Simulation summary

compound	symmetry	case	functional	remark	E_surf [J/m^2]	experiment
silver aluminium oxide	I-42d	(110) facet, thickness t = 5.2 Å	MACE-MPA-0 (machine-learned potential)	-	1.2	-
CrLa₂O₆	C2/c	(001) facet, thickness t = 4.0 Å	SevenNet-l3i5 (machine-learned potential)	-	0.6	-
CuLaO₃	Pbcm	(100) facet, thickness t = 8.0 Å	GGA-PBEsol	-	0.8	-
Pd₃Pt₅	P4/mmm	(110) facet, thickness t = 3.9 Å	MACE-MPA-0 (machine-learned potential)	-	1.8	-
Ni₃TiZn₂	P-3m1	(10-10) facet, thickness t = 7.1 Å	HISS	doubtful: it includes the strain energy of another functional's geometry	2.1	-
Y3Cu4Si2	C2/m	(110) surface, 7.6 Å film	DFT-LDA	-	1.8	-
Pt4Ni3Ga	I4/mmm	(100) surface, 7.7 Å film	HSE12s	doubtful: it includes the strain energy of another functional's geometry	1.8	-
MgSn₅Te₆	C2/m	(010) facet, thickness t = 13.2 Å	PET-OMAD-S (machine-learned potential)	-	0.3	-
Zr4PtCu	P4/mmm	(110) surface, 4.6 Å film	r2SCAN+SOC	doubtful: it includes the strain energy of another functional's geometry	1.7	-
Ir₂Zr	I4₁/amd	(001) facet, thickness t = 6.2 Å	HSE	doubtful: it includes the strain energy of another functional's geometry	2.7	-
CoAl3	P42/mnm	(100) surface, 15.5 Å film	EAM (force field)	-	1.8	-
AlAuCaSr	Amm2	(110) facet, thickness t = 10.9 Å	HSE	doubtful: it includes the strain energy of another functional's geometry	0.6	-
MgSnSr₂	Fm-3m	(110) facet, thickness t = 14.2 Å	DFT-LDA	doubtful: it includes the strain energy of another functional's geometry	0.6	-
SiO2	P21/c	(001) surface, 4.1 Å film	MS0	doubtful: it includes the strain energy of another functional's geometry	0.6	SiO2 (phase not stated): mean surface energy 0.307 J/m² (silica)
Al₅Ga₂N₇	C2/m	(100) facet, thickness t = 9.1 Å	DFT-LDA	doubtful: it includes the strain energy of another functional's geometry	2.0	-
AsNaS₂	C2/c	(100) facet, thickness t = 13.2 Å	DFT-LDA	doubtful: it includes the strain energy of another functional's geometry	0.4	-